First-principles data

We ran DFT (LDA) on a neutral Mg monovacancy in CdI2-type I2Mg (No. 164) (27-atom host supercell) (remark: doubtful) and found that its total spin magnetic moment of the cell is 0.000 μ_B.
We ran PBE+D3(BJ) on a two-dimensional structure of In2SSe (No. 156) (3-layer stack) and found that its electron effective mass m* is 0.17 m_e.
We ran DFT (LDA) on a (001) film of Cu2S (about 8 Å thick) and found that its theoretical Eg^dir is 1.278 eV.
We ran DFT-PBE on Cd incorporated on the Ag sublattice in yttrium silver oxide (YAgO2) (No. 194) (+1.2% biaxial strain in the (0001) plane (indexed on the ordered cell), 1 in 8) and found that its unit cell dimension a is 3.574 Å, its c-axis length is 12.48 Å, its average bond length at the dopant site (2 nearest neighbors) is 2.195 Å and its lattice volume change on a per-atom basis is 0.947 %.
We ran SevenNet-0 (machine-learned potential) on the tetragonal F2Zn (001) surface (d_slab = 6.3 Å) and found that its γ_surf is 0.56 J/m2.
We ran DFT (r2SCAN) on a neutral Cu monovacancy in Y-In-Cu compound Y2InCu (No. 123) (relative to the pure elements, supercell of 32 atoms) and found that its formation energy E_f is 0.73 eV.
When the Cd2SSe (110) surface (No. 123) (d_slab = 8.3 Å) is calculated with revPBE, the electron work function is 4.90 eV.
When the GePtRuSi (001) surface (No. 4) (d_slab = 9.9 Å) is calculated with DFT (r2SCAN), the γ_surf is 1.61 J/m2.